Computed values

ωB97M-V//r2SCAN+rVV10 gives (2,4-dimethylpentadienyl)(ethylcyclopentadienyl)ruthenium adsorbed on a-Al2O3 with a surface OH coverage of 7.2 per nm² (lateral cell area: 1.11 nm²) (remark: not checked against measurements; one patch of a glass that a learned potential made; the slab has a lower form) a molecular ΔE_ads (negative for binding) of -1.34 eV.

rev-vdW-DF2//r2SCAN+rVV10 gives HfCl4 adsorbed on a full inhibitor layer of CF3COOH (bound by CF3COOH → C2O2F3* + ½ H2; 6.3 per nm²) on clean (0001) surface of ruthenium (lateral cell area: 1.57 nm²) (remark: not checked against measurements) a molecular ΔE_ads (negative for binding) of -0.27 eV.

rev-vdW-DF2//r2SCAN+rVV10 gives HfCl4 adsorbed on a full inhibitor layer of benzenethiol (bound by PhSH → C6H5* + S* + ½ H2; 2.0 per nm²), less one molecule per cell, on bare W(110) (1.48 nm² cell) (remark: not checked against measurements) a molecular ΔE_ads (negative for binding) of -2.38 eV.

optB88-vdW//r2SCAN+rVV10 gives bis(tert-butylimido)bis(dimethylamido)molybdenum adsorbed on a full inhibitor layer of butylphosphonic acid (bound by BuPO3H2 + OH* → PC4H10O3* + H2O; 3.4 per nm²), less one molecule per cell, on a-SiO2 with a surface OH coverage of 4.1 per nm² (lateral cell area: 1.45 nm²) (remark: not checked against measurements; one patch of a glass that a learned potential made; the slab has a lower form) a molecular ΔE_ads (negative for binding) of -1.58 eV.